DFT results

ZnInGaO$_{4}$ (zinc indium gallium oxide) (R3m), gallium-site magnesium by the study of a defect (r²SCAN, against HSE06's band edges, with one trapped carrier's self-interaction removed) => mid-gap defect formation energy in the most favourable chemical-potential limit 0.71 eV
SbB$_{3}$O$_{6}$ (C2) by DFT-HSE06 => net spin moment 0.00 μB per atom
Cr3B4 (Immm), (015) surface by DFT-r2SCAN => work function φ 4.87 eV; vs expt.: Cr3B4 (Immm): work function = 3.1 eV (thermionic emission)
Bi$_{6}$SeO$_{12}$(11-20) slab (R-3) by band alignment in G0W0 (on r²SCAN's bands) => G0W0 ionization potential of the most stable surface 5.68 eV, E$_{vac}$ − E$_{CBM}$ (G_0W_0) 2.46 eV
NiSi3P4 (I-42m), (102) surface by HSE06, as a correction to r²SCAN+rVV10 => HSE06 ionization potential of the most stable surface 5.53 eV, HSE06 electron affinity 4.63 eV
Mo3Sb7 (Im-3m), (111) surface by DFT-r2SCAN => surface energy γ 0.91 J m⁻²
Mg3V2O8 (Cmce), (010) surface by DFT-r2SCAN => H$_{2}$O adsorption energy -1.08 eV
Fe$_{4}$AlSi$_{3}$ (iron aluminum silicide) (R3), (0001) surface by DFT-r2SCAN => surface energy γ 2.30 J m⁻²